Calculated properties

| Compound | System | Functional | Remark | Result |
|---|---|---|---|---|
| pristine W(110) | F atom (in F4W; bonded to W, and to W of the surface; F-W 1.98 Å, F-surface W 2.27 Å; one of 2 alike) of the adsorbed product of the step WF5* → WF4* + F* (earlier: WF6 dissociates at its bond to F), surface coverage 0.88 nm⁻² | r²SCAN ΔSCF on r²SCAN+rVV10 geometries | its lab check passed, but had no case like this; the product may have lower forms | F 1s core-level binding energy (CLBE, Fermi-level reference, aligned to one measured peak) 684.89 eV |
| aminated m-HfO2(001) surface with bridging NH2 and bridging OH coverages of 3.8 and 3.8 nm⁻², respectively | F atom (bonded to 2 Hf of the surface) of reacted F2 (split into F (on N) and F (on Hf)), surface coverage 0.95 nm⁻² | PBEsol ΔSCF on r²SCAN+rVV10 geometries | its lab check passed, but had no case like this; the surface is metastable, as it has a lower form; other products may be lower | BE(F 1s) relative to E_vac of the surface prior to adsorption (single-line experimental calibration) 689.33 eV |
| bare (10-10) face of AlN | F atom (in C4F3; bonded to C; F-C 1.34 Å; one of 2 alike) of reacted hexafluorobutadiene (split into 3 × F (on Al) and C4F3 (on Al and N)), surface coverage 1.08 nm⁻² | r²SCAN ΔSCF on r²SCAN+rVV10 geometries | its lab check passed, but had no case like this; other products may be lower | BE(F 1s) relative to E_vac of the surface prior to adsorption (single-line experimental calibration) 691.00 eV |
| pristine Ta(110) | F atom (bonded to 2 Ta of the surface) of reacted NF3 (split into N (on Ta) and 3 × F (on Ta)), surface coverage 0.81 nm⁻² | r²SCAN ΔSCF on r²SCAN+rVV10 geometries | its lab check passed, but had no case like this; other products may be lower | F 1s core-level binding energy (CLBE, Fermi-level reference, aligned to one measured peak) 684.75 eV |
| hydroxylated hexagonal La2O3(0001) (10.0 OH/nm²) | F atom (bonded to La of the surface; accepting 3 H bonds from O) of reacted XeF2 (split into Xe (with no bond to the surface) and 2 × F (on La)), surface coverage 0.83 nm⁻² | r²SCAN ΔSCF on r²SCAN+rVV10 geometries | its lab check passed, but had no case like this; one of several forms of this termination; the surface is metastable, as it has a lower form; other products may be lower; a little less sure, as it converged slowly | BE(F 1s) relative to E_vac of the surface prior to adsorption (single-line experimental calibration) 686.56 eV |
| hydroxylated (001) surface of anatase TiO2 with 4.7 terminal OH groups per nm² | F atom (in F2HOTi; bonded to Ti; accepting an H bond from O; one of 2 alike) of the adsorbed product of the step O-TiF3* + H2O → O-TiF2(OH)* + HF (earlier: TiF4 binds at O-H and loses F as HF), surface coverage 0.78 nm⁻² | r²SCAN ΔSCF on r²SCAN+rVV10 geometries | its lab check passed, but had no case like this; the real surface's full reconstruction is left out; the product may have lower forms | BE(F 1s) relative to E_vac of the surface prior to adsorption (single-line experimental calibration) 690.02 eV |
| (101)-oriented α-cristobalite SiO2 with 4.9 × 10¹⁴ surface Si-CH3 groups/cm² | F atom (in CHF2; bonded to C; one of 2 alike) of reacted CF2 (turned into CHF2 (with H from the slab, on C)), surface coverage 0.61 nm⁻² | r²SCAN ΔSCF on r²SCAN+rVV10 geometries | its lab check passed, but had no case like this; other products may be lower | BE(F 1s) relative to E_vac of the surface prior to adsorption (single-line experimental calibration) 691.84 eV |
| fluorinated ZnO(10-10) surface of wurtzite, 11.9 F per nm² | surface F atom (bonded to Zn, and to Ga of the adsorbate; 0.3 Å below the adsorbate-free surface's top heavy atom) beside reacted GaMe3 (split into C2H6Ga (on F and O) and CH3 (on Zn)), surface coverage 0.75 nm⁻² | HSE06 ΔSCF on r²SCAN+rVV10 geometries | its lab check passed, but had no case like this; the surface is metastable, as it has a lower form; other products may be lower | BE(F 1s) relative to E_vac of the surface prior to adsorption (single-line experimental calibration) 691.31 eV |
| fluorinated α-Al2O3(0001) (15.3 bridging F/nm²) | surface F atom (bonded to C of the adsorbate; 1.7 Å above the adsorbate-free surface's top heavy atom) beside reacted CH2 (turned into CH2F (with F from the slab, on Al)), surface coverage 0.73 nm⁻² | r²SCAN ΔSCF on r²SCAN+rVV10 geometries | its lab check passed, but had no case like this; other products may be lower | BE(F 1s) relative to E_vac of the surface prior to adsorption (single-line experimental calibration) 691.63 eV |
| bare β-Si3N4(0001) | F atom (bonded to Si of the surface) of reacted BF3 (split into BF2 (on N and Si) and F (on Si)), coverage 0.67 per nm² | PBEsol ΔSCF on r²SCAN+rVV10 geometries | its lab check passed, but had no case like this; the surface is metastable, as it has a lower form; other products may be lower | BE(F 1s) relative to E_vac of the surface prior to adsorption (single-line experimental calibration) 691.91 eV |
| Si(100)-2×1 surface saturated with H–Si–Si–OH dimers, all oriented the same way within a row | F atom (in F2Si; bonded to Si; one of 2 alike) of reacted SiF2 (turned into F2HOSi (with OH from the slab, on Si)), surface coverage 0.85 nm⁻² | PBEsol ΔSCF on r²SCAN+rVV10 geometries | its lab check passed, but had no case like this; the surface is metastable, as it has a lower form; other products may be lower | BE(F 1s) relative to E_vac of the surface prior to adsorption (single-line experimental calibration) 690.66 eV |
| fluorinated bixbyite In2O3(111), with 3.4 bridging F per nm² | F atom (in F5Mo; bonded to Mo, and to In of the surface; F-Mo 2.08 Å, F-surface In 2.12 Å) of reacted MoF6 (split into F5MoO (with O from the slab, on In) and F (on In)), coverage 0.56 per nm² | HSE06 ΔSCF on r²SCAN+rVV10 geometries | its lab check passed, but had no case like this; other products may be lower | BE(F 1s) relative to E_vac of the surface prior to adsorption (single-line experimental calibration) 690.35 eV |